a-InGaZnO<sub>4</sub> obtained at a quenching rate of 3 K ps⁻¹, O atom (bonded to 1 In, 1 Ga and 1 Zn; 3.33 Å from the defect) at an O vacancy holding one H (charge -1; as H on metal; the missing O was bonded to 2 In and 1 Zn; nearest metals Zn at 1.4 Å, Ga at 1.5 Å, In at 2.4 Å, Zn at 2.9 Å and Zn at 3.5 Å) by DFT (r2SCAN) (remark: not checked against measurements; a learned potential made the glass; metals trap two of the electrons, and in HSE06 such forms are almost never as stable as charge +1; without the cell's charged background, about 0.2 eV higher per unit of positive charge; with the core hole its sign may differ) => initial-state O 1s core-level shift (CLS) from the mean O binding energy in the defect-free film -0.26 eV, initial-state oxygen 1s core-electron binding energy minus that of the same atom without the defect -0.11 eV
bare tungsten(110), HfCl4 adsorbed on a full inhibitor layer of 1-hexene (bound by BuCHCH2 → C6H11* + ½ H2; 3.4 per nm²), less one molecule per cell,, at a gas pressure of 10 Pa, in a 1.48 nm² simulation cell by transition-state theory on optB88-vdW//r2SCAN+rVV10 (remark: not checked against measurements; it binds more strongly between the inhibitors; rates may be too high at low temperature; with estimated vibrations) => log10 of the equilibrium fractional coverage by the intact molecule at 250 °C, ignoring reactions -6.1
Cu substituting for Ni at the Σ5 (310)[001] symmetric tilt grain boundary in CsCl-type NiAl, substituting for Ni 1.2 Å from the boundary plane, one solute atom per 0.78 nm² by DFT (r2SCAN) (remark: not checked against measurements) => E<sub>seg</sub> vs. substitutional solute in bulk NiAl (E<sub>seg</sub> < 0: segregation favored) -0.26 eV
reaction RuCp2(g) + 10 (CH3)2NNH2(g) → Ru(s) + 10 CH3NCH2(g) + 10 HCN(g) + 15 H2(g) by rev-vdW-DF2 (remark: this method missed its lab check, putting depositions too far uphill) => reaction energy (electronic) 17.29 eV, Gibbs free energy of reaction at 200 °C and 1 bar partial pressure of each gas -4.15 eV, Gibbs free energy of reaction at 300 °C and 1 bar partial pressure of each gas -7.69 eV, Gibbs free energy of reaction at 400 °C and 1 bar partial pressure of each gas -11.27 eV